Task: estimate the HSE06 result for a native O interstitial in α-quartz SiO2 (charge -1, spin 1/2, about C1 symmetry).
Answer: net spin on all the O atoms 1.03 electrons and net spin on all the Si atoms -0.03 electrons

Task: estimate the PBEsol on HSE06 geometries result for a Ti-for-Zr substitution in monoclinic ZrO2 (P21/c) (charge +1, spin 1/2, about C1 symmetry) (remark: a lower, rearranged state exists).
Answer: net spin on all the O atoms 1.07 electrons, net spin on all the Ti atoms -0.03 electrons and net spin on all the Zr atoms -0.04 electrons